{"compound": "TiNi3", "space_group": "P63/mmc", "system": "(10-13) surface, no spin", "method": "r²SCAN", "surface energy [J/m²]": 2.63}
{"compound": "(0 0 1)-oriented BeAlCrSe4 surface", "space_group": "Imma, no. 74", "method": "r²SCAN", "surface energy [J/m²]": 0.55}
{"compound": "(11-20)-oriented AlTe surface", "space_group": "R3m, no. 160", "method": "r2SCAN+rVV10", "surface energy [J/m²]": 0.70}
{"compound": "(1 1 0)-oriented Ta2MnB2 surface", "space_group": "P4/mbm, no. 127", "method": "r²SCAN", "surface energy [J/m²]": 3.41}